| formula | symmetry | system | theory | result | measured |
|---|---|---|---|---|---|
| Ir | - | ε_biax = +0.75% in the (111) plane | PBE | a 3.885 Å; D_calc 21.78 g/cm³; mean nearest-neighbor separation 2.737 Å; shortest Ir–X distance (X in the first shell) 2.737 Å; maximum distance from Ir to its first-shell neighbors 2.757 Å; strain along the (111) plane normal -0.385 % | unstrained Ir (Fm-3m): a = 3.84 Å; unstrained Ir (fcc, Fm-3m): density 22.42 g/cm³ (293 K) |
| LaO₆Ti₂Y | P4/mmm, no. 123 | - | MACE-MPA-0 (machine-learned potential) | GH 77.51 GPa; Hill Young's modulus EH 207.1 GPa; elastic modulus C11 354.2 GPa; elastic modulus C12 144.1 GPa; elastic modulus C13 133.0 GPa; elastic modulus C33 362.0 GPa | - |